Simulation summary

Q: What does MACE-MPA-0 (machine-learned potential) give for ordered Al0.25In0.25Ga0.5As (Pm, #6)?
A: The mixing enthalpy with respect to R3m InGaAs2 and R3m AlGaAs2 is 8.587 meV/atom.